Simulation summary

| Compound | Symmetry | Method | Result | lab value |
|---|---|---|---|---|
| Ba<sub>5</sub>In<sub>3</sub> | P4/ncc | r²SCAN | D(E<sub>F</sub>) 0.85 per eV per atom | - |
| Mn2PtI8 | C2/m | r2SCAN+U+rVV10 | NN Mn–I separation 2.65 Å; NN Pt–I separation 2.70 Å | - |
| Ca<sub>3</sub>In<sub>2</sub>Al | Cmmm | r²SCAN | V/N 27 Å3/atom | - |
| CoNiPt<sub>4</sub> | P4/mmm | r²SCAN | average volume of cobalt atoms by Bader partitioning 9.7 Å^3; average volume of nickel atoms by Bader partitioning 9.6 Å^3; average volume of platinum atoms by Bader partitioning 16.1 Å^3 | - |
| La<sub>5</sub>In<sub>2</sub> | C2/c | r²SCAN | D(E<sub>F</sub>) 1.04 per eV per atom | - |
| Rb<sub>3</sub>WH<sub>7</sub> | Fmm2 | r²SCAN | hole effective mass along the b axis 11 m₀; hole eff. mass (a direction) 11 m₀ | - |
| Mn<sub>3</sub>TiO<sub>6</sub> | P1 | r2SCAN+U | bulk modulus B<sub>0</sub> 137 GPa | - |
| CsLi<sub>2</sub>PuBr<sub>6</sub> | R3 | HSE | theoretical E<sub>g</sub>^dir 3.41 eV | - |
| Li<sub>3</sub>NdTm<sub>2</sub>Se<sub>6</sub> | C2/m | r2SCAN shifted to the HSE06 gap | n(589 nm, E ⊥ ab) 2.54; refractive index along the a axis at 589 nm 2.69; n<sub>b</sub>(589 nm) 2.69 | - |
| KHS<sub>4</sub> | P-1 | r2SCAN+rVV10 | electron effective mass along [100] 0.28 m₀; electron mass 15° off the c-axis 9.2 m₀; electron effective mass at 13° from the normal to the ac plane 18 m₀ | - |
| LaBS<sub>3</sub> | P2<sub>1</sub>/m | r²SCAN | 5d-projected electron count per La site in the occupied bands 1.6; 4f-projected electron count per La site in the occupied bands 0.2; occupied La 4f band centre relative to the VBM -1.47 eV; 2p-projected electron count per B site in the occupied bands 2.3; 3p-projected electron count per S site in the occupied bands 4.5; occupied S 3p band centre relative to the VBM -2.53 eV | - |
| KCN | Pmmn | r²SCAN | formation energy per atom -0.4 eV atom⁻¹ | KCN (Fm-3m): formation enthalpy -0.406 eV/atom (298 K) |
| Ce(NH<sub>3</sub>)<sub>3</sub>Cl<sub>3</sub> | P-1 | r2SCAN+rVV10 | total magnetic moment per atom 0.1 Bohr magnetons per atom | - |
| TaRu<sub>4</sub>Ga<sub>3</sub> | I4/mmm | r²SCAN | 4p-projected electron count per Ga site in the occupied bands 2.1; Ga 4p-band center vs. E<sub>F</sub> (occupied states) -3.81 eV | - |
| Ti<sub>3</sub>Fe<sub>2</sub>Be | P4/mmm | r²SCAN | formation energy per atom -0.2 eV atom⁻¹ | - |
| LaNiAu<sub>2</sub> | Cmcm | r²SCAN | 5d-projected electron count per La site in the occupied bands 2.3; La 5d-band center vs. E<sub>F</sub> (occupied states) -2.89 eV; 4f-projected electron count per La site in the occupied bands 0.2; La 4f-band center vs. E<sub>F</sub> (occupied states) -2.20 eV; 3d-projected electron count per Ni site in the occupied bands 9.0; Ni 3d-band center vs. E<sub>F</sub> (occupied states) -1.27 eV | - |
| LiBiIn<sub>2</sub>O<sub>6</sub> | R3 | r²SCAN | conduction-band effective mass 0.27 m₀ | - |
| LaNpO<sub>4</sub>(OH)<sub>2</sub> | P-1 | r²SCAN | r2SCAN band gap before spin-orbit correction 1.45 eV | - |
| Y4Co4Ga | C2/m | r²SCAN | total magnetic moment per atom 0.4 Bohr magnetons per atom | - |
| Ca7RhN6 | Ibam | r²SCAN | total magnetic moment per atom 0.0 Bohr magnetons per atom | - |
| NaYSi<sub>2</sub>O<sub>6</sub> | C2/c | r²SCAN | formation energy per atom -3.2 eV atom⁻¹ | - |
| CrVWO<sub>6</sub> | P-31c | r2SCAN+U | E<sub>hull</sub> 66 meV/atom; density 6.74 g/cm³ | - |
| BaPd<sub>2</sub>Sb<sub>2</sub> | I4/mmm | r2SCAN+rVV10 | density of states at the Fermi energy including spin-orbit interaction 0.39 per eV per atom | - |
| ordered FeTe<sub>0.75</sub>Se<sub>0.25</sub> | Cmm2 | r2SCAN+rVV10 | E<sub>hull</sub> 1 meV/atom; cohesive energy 3.91 eV atom⁻¹; density 5.91 g/cm³; formation energy per atom including spin-orbit coupling -0.165 eV atom⁻¹ | - |